{"compound": "hexagonal Zr₃Ti₃Sn₂Si", "space_group": "P6̄2m, hexagonal", "method": "r²SCAN", "cell length a [Å]": 7.288, "lattice parameter c [Å]": 3.877, "ρ [g/cm^3]": 6.359, "nearest-neighbor distance averaged over all atoms [Å]": 2.721}